crystal, symmetry, case, method, remark, ³⁵Cl A-tensor eigenvalue with the smallest absolute value [MHz], intermediate-magnitude principal value of the ³⁵Cl hyperfine tensor [MHz], ³⁵Cl A-tensor eigenvalue with the largest absolute value [MHz]
4H-SiC, P6_3mc, "complex of a chlorine substitutional on carbon and a vanadium substitutional on silicon, 4H polytype, charge +2, spin 1, on the quasi-cubic site of C and the quasi-cubic site of Si, about C3v symmetry, nucleus: Cl with 3 Si at 2.29 Å and 1 V at 2.35 Å, part of the defect, 2.35 Å from the atom with the most spin", HSE06, the isotropic part lacks core polarization; in a test radical the isotropic part was over 25% off the all-electron value, -6.87, -6.87, -8.73